When Sc2ZrNiCu2Ga3 in Cm is calculated with HSE06 (remark: doubtful: it includes the strain energy of another functional's geometry), the formation energy is -0.59 eV/atom.